First-principles data

| compound | case | functional | remark | total energy relative to the wurtzite-structure film [meV per formula unit] |
|---|---|---|---|---|
| Zn-Hf co-doped h-BN-like GaN (8.33% Zn, 8.33% Hf of cation sites), constrained to be planar | -2% biaxial strain relative to the wurtzite phase's (0001) plane, one Ga40Zn4Hf4N48 SQS cell | r2SCAN+rVV10 | not checked against measurements | 558.0 |